Computed values

Ni10Zn3Si3 (space group Amm2), +0.75% biaxial strain in the (010) plane
functional: PBEsol
longest distance from Ni to its first shell of neighbours: 2.723 Å
strain normal to the (010) plane: -1.117 %